Calculated properties

At the r2SCAN level, Ge₃Pb₂C₃ in Fmm2, no. 42 shows a ΔE_f of 0.92 eV atom⁻¹. According to r2SCAN, Pd₄Ag₃Au in R3̄m, no. 166 has a ΔE_f of -0.09 eV atom⁻¹. According to HSE06, WRu₂Ni in I4/mmm, no. 139 has a ΔE_f of 0.09 eV atom⁻¹. At the MACE-MPA-0 (machine-learned potential) level, Hf₄ZnC₂S in P6̄m2, no. 187 shows a ΔE_f of -1.00 eV atom⁻¹. According to r²SCAN+SOC, Fr₂Rb₄I₅Br in C2/m, no. 12 (remark: doubtful: it includes the strain energy of another functional's geometry) has a ΔE_f of -1.86 eV atom⁻¹. According to LDA, Cd₂HgZnTe₄ in Pm, no. 6 has a ΔE_f of -0.32 eV atom⁻¹. According to PET-OMAD-S (machine-learned potential), Mg₅Se₃Te₂ in Imm2, no. 44 has a ΔE_f of -1.05 eV atom⁻¹. According to optPBE-vdW, CaCo2SiGe in I4mm has a ΔE_f of -0.55 eV atom⁻¹. At the LDA level, NaLiAg₂Sr₂S₄ in Cm, no. 8 (remark: doubtful: it includes the strain energy of another functional's geometry) shows a ΔE_f of -1.33 eV atom⁻¹. According to PBEsol, InGa₄P₂Bi₃ in R3m, no. 160 has a ΔE_f of -0.02 eV atom⁻¹. According to WC, LiAuSn in P6₃/mmc, no. 194 has a ΔE_f of -0.43 eV atom⁻¹. At the r2SCAN level, Cs₂Rb₃KAt₆ in Cm, no. 8 shows a ΔE_f of -1.77 eV atom⁻¹. At the r2SCAN level, NbMoGe₄ in C2/m, no. 12 shows a ΔE_f of -0.17 eV atom⁻¹. At the PBEsol level, YRh₂PtB in P4/mmm, no. 123 shows a ΔE_f of -0.85 eV atom⁻¹. At the r²SCAN+rVV10 level, Cd₂Mg₃S₃Se₂ in Imm2, no. 44 shows a ΔE_f of -1.27 eV atom⁻¹. At the PBEsol level, Ta₃Al₅ in Cmmm, no. 65 shows a ΔE_f of -0.22 eV atom⁻¹. According to r²SCAN+D3(BJ), RbGeAs in P3m1, no. 156 has a ΔE_f of -0.37 eV atom⁻¹. At the PET-OMat-S (machine-learned potential) level, SnGe₃Se₂Te₂ in Cm, no. 8 shows a ΔE_f of -0.21 eV atom⁻¹. According to PBEsol, MoB₃ in R3̄m, no. 166 has a ΔE_f of -0.35 eV atom⁻¹. According to r2SCAN, Pt₂SnSiS₂ in P2₁, no. 4 has a ΔE_f of -0.71 eV atom⁻¹. At the rev-vdW-DF2 level, CaAlSi in P4/nmm, no. 129 shows a ΔE_f of -0.36 eV atom⁻¹. At the PET-OMAD-S (machine-learned potential) level, BaPtS in P63/mmc shows a ΔE_f of -1.18 eV atom⁻¹. At the r2SCAN level, W₂Ru₃Pt₃ in P6̄m2, no. 187 shows a ΔE_f of -0.18 eV atom⁻¹. According to MACE-MPA-0 (machine-learned potential), ZrPt₆Si₄ in P6̄m2, no. 187 has a ΔE_f of -0.75 eV atom⁻¹.